crystal & symmetry & system & functional & remark & result \\
\hline
ZnInGaSe$_{4}$ & #82 & at 300 K & r²SCAN+rVV10 & - & grain-interior phonon thermal conductivity parallel to a at 100 nm grain size 3.6 W/(m K); κ$_{L}$ along b in a single 100 nm grain 3.6 W/(m K); c-axis lattice thermal conductivity of a single 100 nm grain 3.0 W/(m K) \\
Co3NiSi8 & Pm-3m & - & r²SCAN & - & direction-averaged coefficient of linear thermal expansion (CLTE) at room temperature 8.1 ppm/°C; mean coefficient of linear thermal expansion from 300 to 1000 K 9.3 ppm/°C; full-QHA average linear expansion coefficient α at room temperature 8.4 ppm/°C; mode-averaged Grüneisen parameter ⟨γ⟩ at room temperature 1.66; thermal pressure coefficient γ$_{V}$ at room temperature 4.6 MPa/K; relative volume increase due to zero-point motion 0.64 % of volume \\
Sr$_{3}$Ni$_{2}$O$_{5}$ & #71 & at 600 K & r²SCAN+U & - & frequency at 50% cumulative lattice thermal conductivity for 100 nm grains 103 cm-1; frequency at 90% cumulative lattice thermal conductivity for 100 nm grains 316 cm-1 \\
AgZnVO4 & I-4 & - & r²SCAN & - & dimensionless Fröhlich coupling strength for electrons 3.06; E$_{b}$ (electron polaron) 150 meV; electron-polaron mass m$_{pol}$ 3.0 m_0; average LO phonon energy 47 meV \\
antifluorite K$_{2}$S & - & electrons as charge carriers & r²SCAN + spin-orbit coupling & - & maximum power factor divided by relaxation time at room temperature 2.5 ×10¹⁰ W/(m K² s); maximum power factor divided by relaxation time at 600 K 7.0 ×10¹⁰ W/(m K² s); maximum power factor divided by relaxation time at 900 K 13 ×10¹⁰ W/(m K² s) \\
Sr2MgBiSb & Cmc21 & - & r²SCAN+rVV10 and r²SCAN & - & maximum thickness-shear electromechanical coupling coefficient k² 8.5 %; largest thin-film piezoelectric coefficient e$_{31}$,f 0.68 C/m²; maximum piezoelectric energy-harvesting figure of merit (FOM) 3.3 GPa \\
AuP & #74 & - & r²SCAN + spin-orbit coupling & The undoped crystal's own electrons and holes change the coefficient by 10 μV/K or more up to 10¹⁸ per cm³ at 600 K and up to 10¹⁹ at 900 K, and the second set's often at heavier doping and lower temperature too. Those values hang on the gap, and on giving electrons and holes the same relaxation time. r2SCAN usually makes a gap too narrow. HSE06 gives these bands a gap of 1.19 eV & intrinsic conductivity normalised by the relaxation time τ at 600 K 0.0075 ×10¹⁸ per Ω m s; intrinsic conductivity normalised by the relaxation time τ at 900 K 0.16 ×10¹⁸ per Ω m s \\
Zr$_{2}$Se$_{3}$S & #31 & at 300 K & r²SCAN+rVV10 & - & phonon thermal conductivity 6.4 W/(m K); isotopically pure κ$_{ph}$ 6.5 W/(m K); κ$_{L}$ at 100 nm grain size 3.8 W/(m K); lattice contribution to the thermal diffusivity 4.2 mm²/s; isochoric volumetric heat capacity 1.54 MJ/(m³ K); C$_{v}$-weighted anharmonic phonon linewidth as % of frequency 2.2 \\